ZrTi$_{3}$Si$_{3}$Ge (Pm), Si-site Sb (site 2 of 3), (001) biaxial strain ε$_{∥}$ = +2.4% (ordered-cell indexing), 16.7% Sb by revPBE => DOS within ~0.4 eV of E$_{F}$ 0.529 states/eV per atom
MgZnCd4O6 (P3m1) by MACE-MPA-0 (machine-learned potential) => compression modulus 96 GPa